monoclinic SnZnS2 (space group Cm), atomically thin sheet, 2-layer stack by r²SCAN+D3(BJ) → reciprocal of the direction-averaged inverse hole effective mass 1.746 mₑ